First-principles data

rhombohedral Si6C (R3m), S replacing C (site 1 of 2), site fraction 1/8 by SevenNet-l3i5 (machine-learned potential) => substitution energy -1.71 eV
rhombohedral MgSn2 intermetallic (R32), In replacing Mg, site fraction 1/8 by rev-vdW-DF2 (remark: doubtful: it includes the strain energy of another functional's geometry) => substitution energy 0.12 eV
monoclinic Hf2SSe3 (P2/m), As replacing S, site fraction 1/4 by r²SCAN+D3(BJ) => substitution energy 2.84 eV
wolframite-type gallium tantalate, Pd replacing Ta, site fraction 1/4 by PBEsol => substitution energy 10.14 eV
tetragonal Pd2Si (palladium silicide) (P4/nmm), Ge replacing Si, site fraction 1/8 by PET-OMAD-S (machine-learned potential) => substitution energy 0.51 eV
Zr2IrCo (P4/mmm), Ti substituting for Zr, 1 in 16 by PET-OMat-S (machine-learned potential) (remark: not the ground state) => substitution energy 0.12 eV
tetragonal Ca4MgAg intermetallic (P4/mmm), Cd replacing Ag, site fraction 1/4 by mBEEF => substitution energy -0.04 eV
C40 molybdenum disilicide, Cu replacing Mo, site fraction 1/9 by HSE06 => substitution energy 3.97 eV
rhombohedral Ti2Fe3Sb2 (titanium iron antimonide) (R3m), As replacing Sb (13-fold site), site fraction 1/8 by LDA (remark: doubtful: it includes the strain energy of another functional's geometry) => substitution energy -0.73 eV
rhombohedral CaTaAs2 (calcium tantalum arsenide) (R-3m), Si replacing As, site fraction 1/14 by SevenNet-l3i5 (machine-learned potential) => substitution energy 0.89 eV
tetragonal ScCuGa2 intermetallic (P4/mmm), Zr replacing Sc, site fraction 1/8 by HSE06 (remark: doubtful: it includes the strain energy of another functional's geometry) => substitution energy -0.27 eV
rhombohedral TaWS4 (tantalum tungsten sulfide) (R3m), Bi replacing S (site 4 of 4), site fraction 1/16 by HSE06+D3(BJ) (remark: doubtful: it includes the strain energy of another functional's geometry) => substitution energy 2.36 eV